DFT results

At the r²SCAN+rVV10 level, TbRbS2 [#166] (remark: 4f moments left out) shows a magnetic moment of 0.00 μB per atom.
According to r²SCAN+rVV10, PtMg8Cu16Ge7Te32 [#121] has a formation enthalpy of -0.29 eV/atom.
According to r²SCAN, interstitial Cu in Zr3C2 [R-3m] has a binding energy of a single interstitial Cu atom of -1.06 eV, a relaxation volume of one Cu interstitial of 14.7 Å3 and a Cu-induced change in net cell magnetic moment (one atom added) of 0.00 μB.
According to r²SCAN, Ag3PSe4 [#31] (temperature: 300, carriers: electrons, doping: 19) has a μ_e (AMSET, 300 K, second-best axis) of 209 cm²/Vs, a relative contribution of polar optical phonons to electron scattering in the pure crystal at 300 K of 96 %, a polar optical phonon scattering rate of electrons in the pure crystal at 300 K of 41.9 per ps, an AMSET-calculated mobility at 300 K for an electron concentration of 10¹⁹ cm⁻³ of 298 cm²/Vs, an n-type electrical conductivity from AMSET at a carrier density of 10¹⁹ cm⁻³ and T = 300 K of 477 S/cm and a peak n-type thermoelectric power factor S²σ at 300 K along the most favorable axis, from AMSET of 8.4 μW/(cm K²).
At the r²SCAN level, the (10-11) facet of Al9Co2Sr [#191] (non-spin-polarized) shows a work function φ of 3.71 eV.
At the PET-MAD, on structures that it relaxed and DFT didn't level, the (001) facet of Y4P3S [#139] (remark: on the YP side of (001), N next to Y, H to P and Y) shows a dissociative adsorption barrier of gas-phase NH3 (MLIP, on MLIP-relaxed structures) of 0.52 eV, a NH3 dissociation barrier from the adsorbed state, with energies and relaxed structures from a machine-learned interatomic potential of 1.41 eV, a MLIP transition-state energy for NH3 dissociation on MLIP-relaxed structures of 0.517 eV and a NH3 dissociation final-state energy E_FS (adjacent fragments, ML potential energies and geometries) of 0.49 eV.
At the r²SCAN+U level, LiMo2O4 [Imma] shows a free energy of adsorption ΔG_ads of OH of -1.36 eV, an OER overpotential of 1.90 V, a ΔG(OH* → O*) of 0.29 eV and an abs(ΔG_O* − ΔG_OH* − 1.6 eV) of 1.31 eV.
According to r²SCAN, Cs3OCl [#62] has a formation enthalpy of -1.59 eV/atom.
At the r²SCAN level, Nb3HfC [#62] shows a compression modulus of 181 GPa.
At the RPBE level, the (10-11) surface of 2H-BaNiO3 [P63/mmc] (slab: large) shows a H adsorption energy (RPBE) of -2.49 eV.
According to LDA, the (0001) facet of Sn3Zr5 [#193] has a specific surface energy of 1.77 J/m2.
According to r²SCAN+rVV10, PdSe2O5 [#15] has a shear modulus of 18 GPa and a Young's modulus of 45 GPa.
At the r²SCAN+rVV10 level, Gd2CaTe4 [#12] shows an average surface energy γ_avg of the Wulff particle of 0.48 J/m2, a percentage area of the main crystallographic form in the equilibrium habit of 53 %, a flatness of the Wulff construction of 1.05, an elongation of the Wulff polyhedron of 1.148, a Wulff crystal sphericity of 0.86 and a formation energy at a particle size of 5 nm of -1.569 eV/atom.
According to r²SCAN+U, CaVP2O7 [P-1] has a ρ of 3.43 g/cm³ and a decomposition energy ΔE_d (compound minus competing phases) of 0 meV atom⁻¹.
According to HSE06+D3, MnHg2Cs3Cl9 [#166] has a theoretical band gap E_g of 2.25 eV.
At the r²SCAN level, ordered ScTe0.2Se0.8 [#71] shows a theoretical band gap E_g of 0.00 eV.